An O atom (of a hydroxyl; neighbours In at 2.19 Å (which has 6 O), In at 2.20 Å (6 O); H at 0.965 Å; 0.97 Å from the defect) at interstitial H (charge +1; as a hydroxyl; nearest metals In at 2.7 Å, In at 2.7 Å, Ga at 2.9 Å, In at 3.6 Å and Ga at 4.0 Å) in amorphous InGaZnO4 of low density (5.53 g/cm³) was studied in r2SCAN with half a core hole (remark: such values missed their lab check; a learned potential made the glass), where its O K-edge XANES onset shift (same atom, with defect minus without) equals 1.61 eV and its shift in the center of gravity of the O K-edge absorption relative to the same atom without the defect equals 1.26 eV.